formula & symmetry & system & theory & remark & result \\
\hline
zinc-blende CdTe & - & Fe on the Cd site (FeCd) & r²SCAN+rVV10 with HSE06 band edges & this method missed its lab check & most positive stable charge 1 e; q_min (lowest stable charge state) 0.00 e \\
hexagonal Pt2B & P63/mmc & r2SCAN structure & r²SCAN + Boltzmann transport with a constant mean free path & not checked against measurements; the lattice has imaginary phonons at 295 K in one or more functionals & orbital contribution to the transverse MR ratio (3-axis avg., B·λ = 100 T·nm) 0.89 %; orbital contribution to the transverse MR ratio (3-axis avg., B·λ = 1000 T·nm) 27 %; relative resistivity change from orbital motion in a longitudinal magnetic field, averaged over three axes at Bℓ = 100 T nm 0.36 %; relative resistivity change from orbital motion in a longitudinal magnetic field, averaged over three axes at Bℓ = 1000 T nm 8.8 % \\
perovskite-phase BaTiO3 with 1 aluminum and 1 tantalum co-substituted for titanium in every 8 formula units & - & lowest arrangement found, stress-free, space group Cm, pseudocubic axes a ≤ b ≤ c, single domain at 0 K and fixed strain & GGA-PBEsol & the same calculation in r2SCAN+rVV10 missed its lab check; seems to include a switch that may be irreversible; the cell is polar, so this may be a frozen ferroelectric's response & differential permittivity along b averaged over fields from −1 to +1 MV/cm 108; induced polarization along b at 1 MV/cm (stiffer sense) 5.28 μC/cm2; stored energy density U under an electric field of 1 MV/cm in the less polarizable sense along b 2.52 J/cm³; induced polarization ΔP at E = 1 MV/cm in the more polarizable sense of b 13.76 μC/cm2; W_st (1 MV/cm, E ∥ b, softer sense) 5.84 J/cm³ \\
rhombohedral AgSbTe2 & R-3m & r2SCAN structure & LAK + Boltzmann transport with a constant mean free path & the same calculation in r2SCAN missed its lab check; without dispersion, so weakly bound layers or chains may lie too far apart; the lattice has imaginary phonons at 295 K in one or more functionals; the mean Hall coefficient's sign depends on the scattering that is assumed & ordinary R_H (B ∥ a, B → 0, 295 K) 13.3 ×10⁻¹⁰ m³/C; R_H (ordinary, B → 0, B ∥ c, T = 295 K, negative if electron-like) 17.3 ×10⁻¹⁰ m³/C; ordinary ⟨R_H⟩ (295 K, B → 0, orientation average) 14.6 ×10⁻¹⁰ m³/C \\